bare tungsten(110), reaction [C5H4N]* + Hf(NEtMe)4 → NEtMe* + [C5H4N]Hf(NEtMe)3* (Hf(NEtMe)4 = tetrakis(ethylmethylamido)hafnium) at a full inhibitor layer of pyridine (bound by pyridine → C5H4N* + ½ H2; 4.7 per nm²), less one molecule per cell,, 1.48 nm² of surface per supercell by rev-vdW-DF2//r²SCAN+rVV10 (remark: not checked against measurements) -> ΔE_rxn (separated reactants → adsorbed products) 1.14 eV
dried amorphous SiO2, with strained, exposed Si and 1.4 free OH per nm², F atom (bonded to Xe, and to Si of the surface) of intact adsorbed XeF2, coverage 0.69 per nm² by PBEsol ΔSCF on r²SCAN+rVV10 geometries (remark: its lab check passed, but had no case like this; one small patch, and a learned potential made the glass; the surface is metastable, as it has a lower form; at best metastable, as a reacted form is lower; less sure, as electrons probably drifted into a level that the hole pulls down) -> F 1s binding energy (referenced to the vacuum level of the adsorbate-free surface, calibrated to one measured line) 692.76 eV